DFT results

With ωB97M-V//r²SCAN+rVV10, we obtain for the reaction Cl* + Si2H6 → H* + SiH2(SiH3)Cl on Si(100)-(2×1), with one Cl on each dimer atom (1.18 nm² cell) (remark: r2SCAN+rVV10 missed its lab check on barriers) an E$_{TS}$ relative to the separated reactants of 1.25 eV.
With HSE06, we obtain for Pd at the C position (Pd$_\text{C}$) in 4H-silicon carbide (P6$_3$mc) (on the 2b site with 4 Si neighbours at a mean 1.88 Å) (remark: less sure for a partly filled d or f shell; the host's gap may be too narrow) a (2+/1+) CTL above the VBM of 1.66 eV, a (2+/1+) CTL below the CBM of 1.47 eV, a (1+/0) CTL above the VBM of 2.13 eV and a (1+/0) CTL below the CBM of 1.01 eV.
With rev-vdW-DF2, we obtain for the saddle-point configuration for an inward C hop at the Al-terminated RuAl(100) surface (1.4 C atoms/nm², between its most stable site on the surface and that up to 2.15 Å deep) a lower transverse-mode frequency of carbon in the rigid-lattice approximation of 396 1/cm and a frequency ν of the stiffer of the two C vibrations perpendicular to the diffusion path, host held fixed of 752 1/cm.
With r2SCAN, we obtain for a Zn atom (bonded to 4 O; 3.67 Å from the defect) at an O vacancy holding one H (charge +1; as H on metal; the missing O was bonded to 2 In and 2 Zn; nearest metals Zn at 1.9 Å, In at 2.0 Å, In at 2.4 Å, Zn at 2.5 Å and Zn at 3.8 Å) in amorphous InGaZnO$_4$ (a-InGaZnO$_4$) (remark: not checked against measurements; a learned potential made the glass; without the cell's charged background, about 0.2 eV higher per unit of positive charge; with the core hole its sign may differ) a Zn 1s XPS binding energy shift (initial-state approximation) referenced to the mean of all Zn sites in the defect-free film of -0.28 eV and an initial-state Zn 1s core-level binding energy shift relative to the same atom in the defect-free structure of 0.08 eV.
With HSE06 on r²SCAN+rVV10 geometries, we obtain for B-doped wurtzite AlN with B on 16.7% of cation sites ((0001) film at 0% biaxial strain, one quasi-random Al40B8N48 cell, lowest unconstrained path found for polarization reversal in 48 formula units) a calculated electronic band gap (at the transition state) of 5.39 eV.
Calculations on the gas-phase ion-pair formation e⁻ + SiMe(OEt) → SiMe⁺ + OEt⁻ + e⁻ with PBE0-D3(BJ)//ωB97X-D3(BJ) (remark: not checked against measurements) yield a thermochemical threshold E$_{th}$(0 K) of 10.09 eV.
With r²SCAN ΔSCF on r²SCAN+rVV10 geometries, we obtain for an N atom (bonded to 2 H and C, and to Hf of the surface) of intact adsorbed BuNH2 on HfO$_2$ (amorphous, 6.7 surface OH per nm²) (coverage 0.84 per nm²) (remark: not checked against measurements; one small patch, and a learned potential made the glass) a core-level N 1s binding-energy shift (relative to N bonded to 2 H and C in gaseous BuNH2) of -0.24 eV, an initial-state part of the N 1s shift (relative to N bonded to 2 H and C in gaseous BuNH2) of 1.35 eV and a final-state (screening) part of the N 1s shift (relative to N bonded to 2 H and C in gaseous BuNH2) of -1.59 eV.
With PBEsol, we obtain for titanium ruthenium phosphide (TiRuP) (P-62m) (r2SCAN structure) a (ρ₀λ)_a, constant mean free path of 27.1 ×10⁻¹⁶ Ω m², a ρλ along the c axis at constant λ of 7.42 ×10⁻¹⁶ Ω m² and a ρλ (constant λ, from direction-averaged σ) of 14.4 ×10⁻¹⁶ Ω m².